Crystal	Symmetry	Case	Method	Lattice constant a [Å]	Unit cell dimension b [Å]	Unit-cell edge length c [Å]	Density [g/cm³]	avg. NN distance rNN [Å]	Minimum distance from Sn to its nearest neighbors [Å]	expt.
SnBr2	No. 12	uniaxially strained by -0.75% along [100]	r2SCAN+rVV10	13.05	4.266	10.07	4.950	2.887	2.801	unstrained SnBr2 (Pnma): density 4.92 g/cm³